Calculated properties

According to transition-state theory on rev-vdW-DF2//r²SCAN+rVV10, tricarbonyl(trimethylenemethane)ruthenium adsorbed on a full inhibitor layer of acetic acid (bound by AcOH + NH2* → C2H3O2* + NH3; 4.3 per nm²), less one molecule per cell, on a-Si3N4 with an areal density of 4.3 per nm² for NH2 and 4.3 per nm² for NH (1.16 nm² cell) (remark: not checked against measurements; one patch of a glass that a learned potential made; the slab has a lower form; with estimated vibrations) has a decadic logarithm of the molecular desorption rate constant in s⁻¹ at 150 °C of 12.5.

At the transition-state theory on optB88-vdW//r²SCAN+rVV10 level, TaCl5 adsorbed on a full inhibitor layer of (dimethylamino)trimethylsilane (bound by SiMe3(NMe2) + H* → SiC3H9* + C2H7N; 0.7 per nm²) on methylated a-SiO2 representing SiOCH, with surface densities of 2.8 nm⁻² for Si-CH3 and 1.4 nm⁻² for OH (1.45 nm² cell) (remark: not checked against measurements; one patch of a glass that a learned potential made; the slab may have a lower form; with estimated vibrations) shows a decadic logarithm of the molecular desorption rate constant in s⁻¹ at 250 °C of 11.2, a decadic logarithm of the molecular desorption rate constant in s⁻¹ at 400 °C of 12.5 and a decadic logarithm of the molecular desorption rate constant in s⁻¹ at 550 °C of 13.2.

At the transition-state theory on optB88-vdW//r²SCAN+rVV10 level, methoxo(methyl)bis(methylcyclopentadienyl)hafnium adsorbed on a full inhibitor layer of butanethiol (bound by BuSH → C4H9S* + ½ H2; 6.1 per nm²) on clean Cu(111) surface (1.48 nm² cell) (remark: not checked against measurements; with estimated vibrations) shows a decadic logarithm of the molecular desorption rate constant in s⁻¹ at 150 °C of 10.8 and a decadic logarithm of the molecular desorption rate constant in s⁻¹ at 250 °C of 12.4.

At the transition-state theory on optB88-vdW//r²SCAN+rVV10 level, bis(ethylcyclopentadienyl)ruthenium adsorbed on a full inhibitor layer of 2,2,6,6-tetramethyl-3,5-heptanedione (enol) (bound by Hthd → C11H19O2* + ½ H2; 1.9 per nm²) on clean Ru(0001) surface (1.57 nm² cell) (remark: not checked against measurements; with estimated vibrations) shows a decadic logarithm of the molecular desorption rate constant in s⁻¹ at 150 °C of 9.9, a decadic logarithm of the molecular desorption rate constant in s⁻¹ at 250 °C of 11.5 and a decadic logarithm of the molecular desorption rate constant in s⁻¹ at 350 °C of 12.6.